## CH3CH(CH3)OH* → CH3C(CH3)OH* + H* on Ru(0001) precovered with 2.0 CH2CHCHCH2/nm², 1.02 nm² of surface per periodic cell
harmonic transition-state theory on r2SCAN+rVV10//rev-vdW-DF2 results
remark: the same calculation in rev-vdW-DF2 missed its lab check on clean surfaces' barriers; may be too fast, as any rise to the separated fragments isn't counted
log10 kf(200 °C) in s⁻¹: 4.4
log10 kf(300 °C) in s⁻¹: 5.8
log10 kf(400 °C) in s⁻¹: 6.8